First-principles data

bixbyite In2O3 [Ia-3], C on O's site next to Zn on In's site, charge +3, C1 symmetry, local vibrational mode: the highest of 3, mainly a stretch of O-C; PBEsol at r2SCAN's lattice (remark: its lab check passed, but had no case like this); harmonic vibrational wavenumber: 1364 cm⁻¹
β-Si3N4(0001) with 6.0 NH2/nm² and 6.0 NH/nm², band of the N-H stretch of weakly hydrogen-bonded NH bonded to Hf and Si (one mode per cell) at the reacting site after the step N-H* + Hf(NEtMe)4 → N-Hf(NEtMe)3* + HNEtMe, 1.5 nm² per periodic cell; DFT (PBEsol) (remark: such values missed their lab check in r2SCAN+rVV10; the product may have lower forms); ω_harm: 3402 cm⁻¹